DFT results

## near-interface O interstitial at HfO2 on GaN(0001), 3.5 Å from interface 1 into the amorphous HfO2, Ga-polar (0001) GaN/HfO2, 3 Hf + 1 O neighbours in charge state 0, 4 Hf in charge state -2
HSE06 results
remark: one site in one model; a metastable level; includes a wider rearrangement of the stack; not converged with the cell's size; this method missed its lab check; includes rebonding
ε_vert(-1→-2) − E_VBM(GaN): 2.60 eV
E_rel (q: -1 → -2, after the vertical transition): 2.48 eV
1D configuration coordinate offset ΔQ, charge states -1/-2: 26.8 amu^½ Å

## Al vacancy near the pseudomorphic Al0.5Ga0.5N/GaN(0001) interface, 4.1 Å into Al0.5Ga0.5N from interface 1, Ga-face (0001) GaN against Al0.5Ga0.5N, site bonded to 4 N
HSE06 results
remark: one site in one model; the defect moves or rebonds away from this site; not converged with the cell's size; this method missed its lab check
ε_vert(+4→+3) − E_VBM(GaN): 0.79 eV
E_rel (q: +4 → +3, after the vertical transition): 0.73 eV
1D configuration coordinate offset ΔQ, charge states +4/+3: 1.9 amu^½ Å